interstitial H in amorphous InGaZnO4 of low density (4.75 g/cm³) (168-atom sample no. 5) was studied in DD-PBE0 (remark: a learned potential made the glass; not checked against measurements), where its level depth EC − ε(+1/-1) with each charge at its own most stable site (charge -1 limited to the hydride form) equals 0.16 eV and its EC − ε(+1/-1) with each charge state at its lowest-energy site equals 0.27 eV.